Simulation summary

DFT (r2SCAN) run on Li5AlF8 in P4332 finished: net magnetic moment μ = 0.0 μB/atom